Calculated properties

1. a-Ga0.52Sn0.29Si0.19Ox: r2SCAN with HSE06's shift (remark: a learned potential made the glass) n(633 nm) 1.851
2. a-Zn0.8Mg0.11Ga0.09Ox: r2SCAN+rVV10 (remark: a learned potential made the glass) material density 5.181 g/cm^3, Young's modulus E 93.6 GPa, average number of nearest neighbors per cation 4.16, mean bond length 1.975 Å, energy of formation -1.72 eV per atom
3. amorphous Ge32Se47S21: r2SCAN+rVV10 (remark: a learned potential made the glass) material density 3.687 g/cm^3, Young's modulus E 15.2 GPa, mean coordination number (MCN) 2.64, mean bond length 2.332 Å, energy of formation -0.221 eV per atom
4. amorphous Ge27Se73: r2SCAN with HSE06's shift (remark: a learned potential made the glass) n(1550 nm) 2.401
5. a-Al0.71Si0.18B0.11Ox: r2SCAN+rVV10 (remark: a learned potential made the glass) material density 2.824 g/cm^3, Young's modulus E 120 GPa, average number of nearest neighbors per cation 4.29, mean bond length 1.745 Å, energy of formation -3.07 eV per atom
6. a-Zn0.46Sn0.23Si0.17W0.14Ox: r2SCAN+rVV10 (remark: a learned potential made the glass) material density 5.466 g/cm^3, Young's modulus E 79.2 GPa, average number of nearest neighbors per cation 4.67, mean bond length 1.928 Å, energy of formation -2.01 eV per atom
7. a-Se0.519Ge0.29Si0.1Te0.092: DFT-HSE06 (remark: a learned potential made the glass) computed band gap Eg excluding band-tail states 1.95 eV
8. a-Hf₃₃.₉Zr₂.₉O₄₂.₃N₂₀.₉: DFT-r2SCAN (remark: a learned potential made the glass) static dielectric constant ε0 23.5
9. a-Se0.35Si0.29As0.27Ge0.09: r2SCAN+rVV10 (remark: a learned potential made the glass) material density 3.830 g/cm^3, Young's modulus E 27.7 GPa, mean coordination number (MCN) 3.01, mean bond length 2.380 Å, energy of formation -0.137 eV per atom
10. a-Ge0.5Se0.2Te0.19Sb0.11: r2SCAN with HSE06's shift (remark: a learned potential made the glass; this method failed a lab check: Tauc gap, between like materials) computed Eg (Tauc) 0.408 eV
11. a-Al0.82Si0.18Ox: r2SCAN with HSE06's shift (remark: a learned potential made the glass) computed Eg (Tauc) 5.82 eV, n(633 nm) 1.641
12. a-Te0.52As0.34Sb0.14: r2SCAN+rVV10 (remark: a learned potential made the glass) material density 5.521 g/cm^3, Young's modulus E 20.0 GPa, mean coordination number (MCN) 2.61, mean bond length 2.718 Å, energy of formation 0.0785 eV per atom
13. a-Sn0.5In0.35Al0.15Ox: r2SCAN+rVV10 (remark: a learned potential made the glass) material density 6.333 g/cm^3, Young's modulus E 126 GPa, average number of nearest neighbors per cation 5.70, mean bond length 2.078 Å, energy of formation -1.96 eV per atom
14. amorphous Ge50As12Ag5S33: r2SCAN+rVV10 (remark: a learned potential made the glass) material density 4.368 g/cm^3, Young's modulus E 42.1 GPa, mean coordination number (MCN) 3.39, mean bond length 2.452 Å, energy of formation -0.0371 eV per atom
15. a-Al0.58Zr0.35Hf0.07Ox: r2SCAN with HSE06's shift (remark: a learned potential made the glass) computed Eg (Tauc) 5.44 eV, n(633 nm) 1.932
16. amorphous hafnium silicon oxide (Si/(Hf+Si) = 0.12): r2SCAN with HSE06's shift (remark: a learned potential made the glass) computed Eg (Tauc) 5.59 eV, n(633 nm) 2.027
17. amorphous Ta86Nb14 oxide: r2SCAN with HSE06's shift (remark: a learned potential made the glass) computed Eg (Tauc) 4.55 eV, n(633 nm) 2.148
18. a-Se0.75As0.17P0.08: DFT-r2SCAN (remark: a learned potential made the glass) static dielectric constant ε0 11.3
19. a-TiZrOx (Ti:Zr = 61:39): r2SCAN+rVV10 (remark: a learned potential made the glass) material density 4.585 g/cm^3, Young's modulus E 121 GPa, average number of nearest neighbors per cation 6.00, mean bond length 2.026 Å, energy of formation -3.44 eV per atom
20. amorphous indium zinc tin oxide (Zn/(In+Zn+Sn) = 0.32, Sn/(In+Zn+Sn) = 0.08): r2SCAN+rVV10 (remark: a learned potential made the glass) material density 6.504 g/cm^3, Young's modulus E 99.0 GPa, average number of nearest neighbors per cation 5.08, mean bond length 2.101 Å, energy of formation -1.70 eV per atom
21. a-Hf0.59Si0.22Al0.19Ox: r2SCAN+rVV10 (remark: a learned potential made the glass) material density 6.779 g/cm^3, Young's modulus E 131 GPa, average number of nearest neighbors per cation 5.44, mean bond length 1.984 Å, energy of formation -3.44 eV per atom
22. a-Al0.51B0.28Si0.21Ox: DFT-r2SCAN (remark: a learned potential made the glass) static dielectric constant ε0 5.74
23. a-Zr0.52Nb0.33La0.15Ox: r2SCAN with HSE06's shift (remark: a learned potential made the glass) computed Eg (Tauc) 4.44 eV, n(633 nm) 2.179
24. amorphous Zn58Sn26In16 oxide: r2SCAN with HSE06's shift (remark: a learned potential made the glass) n(633 nm) 2.088
25. amorphous Hf74Al19Si7 oxide: r2SCAN with HSE06's shift (remark: a learned potential made the glass) computed Eg (Tauc) 5.49 eV, n(633 nm) 2.004
26. a-Zn0.47Sn0.33Zr0.2Ox: r2SCAN+rVV10 (remark: a learned potential made the glass) material density 5.925 g/cm^3, Young's modulus E 109 GPa, average number of nearest neighbors per cation 5.28, mean bond length 2.059 Å, energy of formation -2.12 eV per atom
27. amorphous Ge50Ga15Te27Se8: r2SCAN+rVV10 (remark: a learned potential made the glass) material density 5.338 g/cm^3, Young's modulus E 49.7 GPa, mean coordination number (MCN) 3.44, mean bond length 2.571 Å, energy of formation -0.0267 eV per atom
28. amorphous As39Se61: r2SCAN with HSE06's shift (remark: a learned potential made the glass; this method failed a lab check: Tauc gap, between like materials) computed Eg (Tauc) 1.54 eV
29. a-Sn0.58Si0.22Hf0.14In0.06Ox: DFT-r2SCAN (remark: a learned potential made the glass) static dielectric constant ε0 13.1
30. a-Al0.91Ta0.09Ox: r2SCAN with HSE06's shift (remark: a learned potential made the glass) computed Eg (Tauc) 5.14 eV, n(633 nm) 1.743
31. a-Ge0.52Zr0.3Al0.18Ox: DFT-r2SCAN (remark: a learned potential made the glass) static dielectric constant ε0 10.9
32. a-Zr0.56La0.27Hf0.12Si0.05Ox: r2SCAN+rVV10 (remark: a learned potential made the glass) material density 5.965 g/cm^3, Young's modulus E 107 GPa, average number of nearest neighbors per cation 6.46, mean bond length 2.228 Å, energy of formation -3.68 eV per atom